Simulation summary

Task: estimate the LDA result for a sheet of GeBi2Te4 (two layers, parallel, Te over Te).
Answer: binding energy of the two layers 0.111 J/m²

Q: What does PBEsol+D3(BJ) give for a 2D slab of Sb2SSeTe (2L, θ = 180°, Te atop Sb) (remark: doubtful)?
A: The ionization potential is 5.8 eV.